Computed values

| Compound | Symmetry | Case | Theory | Remark | Result | measured |
|---|---|---|---|---|---|---|
| HoAu3Al7 | R-3c | - | r2SCAN | - | width of the hyperbolic energy window 0.00 eV; chroma 0.0; L* colour parameter 81; color coordinate a* 0.00; CIELAB yellow-blue coordinate b* 0.0; plasma energy (minimum over polarisation directions) 2.40 eV | - |
| Sc4O4TeS2 | Amm2, orthorhombic | - | r2SCAN | - | cell volume per atom 15.3 A^3/atom | - |
| CdGaON | Pmn21, orthorhombic | - | DD-RSH-CAM with spin-orbit coupling | - | computed E_g 2.11 eV | - |
| Co2MnGe | Fm-3m | - | r2SCAN, with independent particles | - | film extinction coefficient at 193 nm 1.77; refractive index n of the film at 193 nm 1.93; film thickness required to reach an optical density of 3 at 193 nm 60 nm | - |
| MgFeGe2O6 | C2/c | temperature: 300, mass of: Mg, mass: 65.4 | Boltzmann equation in r2SCAN+U, with Mg's mass set to 65.4 | - | mean fractional linewidth ⟨Γ/ω⟩ at T = 300 K from the phonon BTE (r2SCAN+U, one element assigned a different mass) 1.44 %; coherence fraction κ_C/κ_L at 300 K (r2SCAN+U, BTE, one element's mass changed) 4.65 %; 4ph share of the total scattering rate of heat-carrying phonons at 300 K (r2SCAN+U phonon BTE, mass substitution on one element) 3.9 %; phonon mean free path at 50% cumulative lattice thermal conductivity at 300 K (BTE, r2SCAN+U, one element's mass changed) 67.1 nm | - |
| BaMn2O4 | P21/m | - | r2SCAN+U | without scattering by spins | lattice thermal conductivity along the a axis at 300 K from the Boltzmann transport equation with r2SCAN+U 10.57 W/(m·K); lattice thermal conductivity along the b axis at 300 K (BTE, r2SCAN+U) 3.71 W/(m·K); c-axis lattice thermal conductivity at 300 K from the Boltzmann transport equation with r2SCAN+U 3.58 W/(m·K); largest eigenvalue of κ_lat (r2SCAN+U, phonon BTE, T = 300 K) 10.57 W/(m·K); κ_l,avg (300 K, isotopically pure, BTE, r²SCAN+U) 5.89 W/(m·K) | - |
| Cu2SiSe3 | Cc | - | r2SCAN+rVV10 | - | bulk elastic modulus 76 GPa | - |
| CaP | P-62m, hexagonal | - | r2SCAN | - | density ρ 2.45 g/cc; ΔE vs. competing phases -35 meV/atom; atomisation energy per atom 4.02 eV atom⁻¹ | - |
| TiTaOs2 | Fm-3m, cubic | wavelength: 633, thickness: 10 | r2SCAN | - | plasma energy (minimum over polarisation directions) 4.84 eV; principal plasma energy ratio ħω_p,mid/ħω_p,max 1; reflectance at 633 nm 49 %; −ε′/ε″ (633 nm) 0.00; L* colour parameter 78; color coordinate a* 0.00 | - |
| Mg(IO3)2 | P21, monoclinic | - | r2SCAN+U | - | formation energy per atom -1.08 eV atom⁻¹ | - |
| Cu2NiSnO4 | P2/m, monoclinic | gap: own, wavelength: 248, period: 100, width: 30, height: 150 | r2SCAN, with independent particles | - | refractive index n of the film at 248 nm 1.67; film extinction coefficient at 248 nm 1.20 | - |
| Y2ZnTe | Cmcm, orthorhombic | - | r2SCAN | the magnetic order is undecided | maximum local moment m_max 0.10 μ_B; magnetization 0.05 T; abs((N_↑ − N_↓)/(N_↑ + N_↓)) at E_F 15 %; E(lowest non-FM order) − E(FM) 2 meV per magnetic atom | - |
| ZrNb2C3 | P-3m1, trigonal | (01-12) slab | r2SCAN | - | E_vac − E_F 3.46 eV | - |
| Li2MnSnO4 | Pc, monoclinic | - | HSE06, on the structure from r2SCAN | - | high-frequency dielectric constant 3.32 | - |
| alpha-PdSn2 | - | - | r2SCAN+rVV10 | - | density ρ 8.84 g/cc; ΔE vs. competing phases -12 meV/atom; atomisation energy per atom 4.16 eV atom⁻¹; total density of states (TDOS) at E_F 0.34 per eV per atom | - |
| In2CS | I-42d | - | HSE06 | - | computed lowest direct bandgap 1.45 eV; computed band gap in the presence of spin-orbit coupling 1.44 eV | - |
| Mg2Sn2As3P | C2 | - | PBEsol, with HSE06's band energies | - | acoustic scattering fraction of the p-type resistivity ρ_ac/ρ (nearest 5%) 10 %; hole momentum relaxation time 64 fs; mobility of holes along the most favourable axis, computed using full matrix elements 350 cm²/(V s); thermopower magnitude at a hole density of 10¹⁸ cm⁻³ from the same model 380 μV K⁻¹; valence-band DOS mass m*_DOS based on HSE06 band energies 0.51 m₀; p-type weighted mobility μ_p(m_d*/m_0)^(3/2) 77 cm²/(V s) | - |
| BeZnGe2As4 | I-4, tetragonal | (112) slab | r2SCAN | may be polar | surface energy 0.92 J/m^2 | - |
| Ge3Te4 | R-3m, rhombohedral | - | Boltzmann equation in r2SCAN+rVV10 | without scattering by electrons; metallic, and in good metals electrons carry most of the heat; the lattice part leaves out scattering by electrons, so may be too high | Wiedemann–Franz estimate of the electron thermal conductivity in r2SCAN at 300 K 10.00 W/(m·K); κ_lat along the lowest-conductivity axis (T = 300 K, r2SCAN+rVV10) 0.567 W/(m·K) | - |
| Ni12Ga3Sn | P4/mmm | - | r2SCAN | - | formation energy per atom -0.23 eV atom⁻¹ | - |
| BaUO4 | Pbcm, orthorhombic | - | Boltzmann equation in r2SCAN | - | wave-like tunneling fraction of the lattice thermal conductivity at 300 K calculated with r2SCAN 12.35 %; r2SCAN Boltzmann-transport lattice thermal conductivity anisotropy (highest/lowest direction) at 300 K 1.59; lattice thermal conductivity along the least conductive direction at 300 K (BTE, r2SCAN) 2.00 W/(m·K); average frequency-normalised phonon broadening at 300 K at the r2SCAN level 2.6 %; orientation-averaged phonon thermal conductivity at 300 K from r²SCAN Boltzmann transport calculations 2.78 W/(m·K) | - |
| UHSe | P-6m2, hexagonal | - | r2SCAN | - | maximum local moment m_max 2.26 μ_B; magnetization 0.64 T; E(lowest non-FM order) − E(FM) 26 meV per magnetic atom | - |
| LiNbO3-type LiTaO3 | - | - | HSE06 | - | lattice contribution to the thermal conductivity at 300 K, maximum over all directions (Boltzmann transport, HSE06) 7.28 W/(m·K) | - |
| La4P3S | Cmmm, orthorhombic | - | r2SCAN | - | elastic shear modulus 47 GPa; E 118 GPa | - |
| Ba2Nb2O7 | P-1, triclinic | gap: G0W0, wavelength: 800, thickness: 500 | r2SCAN with independent particles and G0W0's gap, at 800 nm | - | refractive index n at 800 nm (below the direct band gap) 1.83; Δn at 800 nm (for hν < direct E_g) 0.039 | - |
| BaB6 | Pm-3m, cubic | - | r2SCAN+rVV10 | - | density ρ 4.34 g/cc; ΔE vs. competing phases -515 meV/atom; atomisation energy per atom 6.23 eV atom⁻¹; total density of states (TDOS) at E_F 0.01 per eV per atom | density 4.36 g/cm³ (cubic, 289 K) |
| HgCd2Se3 | Cc | - | r2SCAN+rVV10 | - | elastic shear modulus 14 GPa; E 38 GPa | - |
| ordered Hg0.25Zn0.75Te | Pmn21, orthorhombic | - | r2SCAN | - | max. principal κ_L (300 K, BTE, r2SCAN) 2.95 W/(m·K) | - |
| MnFeAl2 | P4/mmm | - | time-dependent r2SCAN | - | main peak position of the TDDFT energy-loss function 18.2 eV | - |
| LiSc4GeTe4 | I4/m | - | r2SCAN+rVV10 | - | computed E_g 0.00 eV | - |
| Ga5Ge | Cmmm, orthorhombic | - | r2SCAN | - | density ρ 6.40 g/cc; ΔE vs. competing phases 202 meV/atom; total density of states (TDOS) at E_F 0.36 per eV per atom | - |
| Y2HfO5 | Cmcm, orthorhombic | - | r2SCAN | - | max. principal κ_L (300 K, BTE, r2SCAN) 11.71 W/(m·K) | - |